At the r²SCAN+rVV10 level, Ca4Pt3Bi8 in P-4m2 shows a DOS(EF) of 0.51 per eV per atom.

At the HSE06 level, InIBr4 in C2/c shows a theoretical bandgap of 2.97 eV.

At the r²SCAN shifted to the HSE06 gap level, calcium cyanate in R3c shows an ordinary index no at 589 nm (E ⊥ c) of 1.98 and a refractive index at 589 nm for light polarized along c of 1.60.

At the r²SCAN level, TiBe2Ca3Si2As6O20 in P-3c1 shows a theoretical bandgap of 2.94 eV.

According to r²SCAN, CrCu2Te3 in C2/m has a dNN(Cu–Te) of 2.55 Å and a dNN(Cr–Te) of 2.72 Å.

According to r²SCAN, Al4NbTi5 in P4/mmm has a formation energy from the elements of -0.30 eV per atom.

At the r²SCAN level, horváthite-(Y) (NaYCO3F2) shows a C11 of 248 GPa, a C12 of 24.8 GPa, a C13 of 41.5 GPa, a C22 of 137 GPa, a C23 of 25.8 GPa and a C33 of 144 GPa.

According to r²SCAN shifted to the HSE06 gap, TaTiSbO6 in P-31c has an ordinary index no at 589 nm (E ⊥ c) of 2.73 and a refractive index at 589 nm for light polarized along c of 2.68.

At the r²SCAN level, Cr5B2P in I4/mcm shows a DOS(EF) of 0.65 per eV per atom.

At the r²SCAN+U level, cobalt antimonate in P321 shows an electron effective mass in the ab plane of 0.24 mₑ and an effective electron mass in the c direction of 0.23 mₑ.

According to r²SCAN, NiTi3Hf3Sb2 in P-62m has a Fermi-level DOS including spin-orbit effects of 0.46 per eV per atom.

According to r²SCAN, LiCe3SiS7 in P63 has a m(Ce) of 0.99 μ_B.

At the r²SCAN level, WRb3H7 in Fmm2 shows a W-projected spin moment magnitude from a calculation with spin-orbit coupling of 0.56 μ_B.

At the r²SCAN+U+rVV10 level, Sn2MnBaBr8 in P-1 shows a total magnetic moment per atom of 0.00 Bohr magnetons per atom.

At the r²SCAN level, Ag9Sr2Ba in R-3m shows an imaginary part of the interband dielectric function at 3 eV of 2.7 and an imaginary part of the interband dielectric function at 5 eV of 4.2.

According to r²SCAN, Zn4RhMg in Pmma has a bare intraband plasma frequency ħω_p of 5.54 eV, a lowest of the three principal unscreened plasma energies of 4.84 eV, a ħω of the lowest plasmon of 13.18 eV, a −Re(ε)/Im(ε) at a wavelength of 633 nm of 0.53, a solar absorptivity of the opaque material of 32 % and a visible light transmission (VLT) through a 10 nm film of 26 %.

According to r²SCAN, Mn2Rh3In in Cmmm has a volume per atom of 14.9 Å³ per atom.

According to r²SCAN, GaZn6Mn2 in Fmmm has a volume per atom of 14.1 Å³ per atom.

At the r²SCAN shifted to the HSE06 gap level, TiAg2Li2S4 in I-42m shows a theoretical offset of the absorption onset above the band gap of 0.44 eV, a photon energy at which the direct absorption coefficient reaches 10 μm⁻¹ of 3.35 eV, a direct absorption coefficient at 589 nm of 0.00 per μm and a theoretical maximum power conversion efficiency of a 0.5 μm thick solar cell from direct absorption of 5.2 %.

Measurements on ZnIn2Te4 (defect chalcopyrite, I-4) find a density of 5.83 g/cm³. At the r²SCAN+rVV10 level, zinc indium telluride in I-42m shows a rigidity modulus of 17.5 GPa, a Young's modulus E of 44.5 GPa, a Poisson ratio (ν) of 0.27, a ρ of 5.69 g/cm3, a hydrostatic bulk modulus of 32.3 GPa and a Ranganathan–Ostoja-Starzewski anisotropy index of 0.91.

According to r²SCAN, Nb7Ta3 in C2/m has a bulk modulus B0 of 184 GPa.

At the r²SCAN+rVV10 level, Nb2Te3 in C2/m shows a Bader volume averaged over Nb sites of 16.0 Å3 and a Bader volume averaged over Te sites of 30.6 Å3.

At the r²SCAN level, IrRuYP2 in I-4m2 shows a volume per atom of 15.5 Å³ per atom.

According to r²SCAN+U shifted to the HSE06 gap, PuCrRa2O6 in Fm-3m has a direct absorption coefficient at 589 nm of 0.00 per μm and a theoretical maximum power conversion efficiency of a 0.5 μm thick solar cell from direct absorption of 2.6 %.